Calculated properties

hexagonal H3HoO3
functional: HSE03
remark: doubtful: the cells may be in different spin or electronic states, so their differences needn't come from the stated change
calculated band gap Eg: 5.03 eV

orthorhombic Ge4NiPt3Y2 (C222), substitutional gallium impurity at the germanium site (GaGe) (site 2 of 3), on 1 of 12 sublattice sites
functional: BLYP
N(E) within ~0.4 eV of EF: 0.543 states/eV per atom

monoclinic scandium vanadate (P2/c), neutral vanadium vacancy (Vac_V), 48-atom supercell, elemental reference states
functional: mBEEF
remark: doubtful: it includes the strain energy of another functional's geometry
energy of formation: 14.90 eV

KFeSe2 (C2/c), Mn substituting for Fe, 1 in 8
functional: DFT-LDA
remark: doubtful: it includes the strain energy of another functional's geometry
energy of substitution: -0.15 eV

A15 niobium-tin
functional: r2SCAN meta-GGA
N(E) within ~0.4 eV of EF: 1.096 states/eV per atom

orthorhombic Sc4Se3Te (Pmmm), neutral scandium vacancy (VSc) (site 3 of 3), 32-atom supercell, elemental reference states
functional: DFT (PBEsol)
energy of formation: 0.49 eV

CoTcCl6 (P-31m), neutral H interstitial, 24-atom cell, from the pure elements
functional: rVV10
remark: doubtful
energy of formation: 0.42 eV

rhombohedral Co3Sn2Ti2 (R3m), substitutional aluminum impurity at the cobalt site (AlCo) (site 2 of 3), on 1 of 12 sublattice sites
functional: DFT (PBEsol)
N(E) within ~0.4 eV of EF: 0.543 states/eV per atom
spin polarisation near the Fermi level: 16.47 %
total magnetic moment per cell: 7.035 μ_B
largest local magnetic moment (spin contribution): 1.066 μ_B